First-principles data

Task: estimate the SG4 result for D019 WIr₃.
Answer: density of states N(E) averaged over approximately EF ± 0.4 eV 0.557 states/eV per atom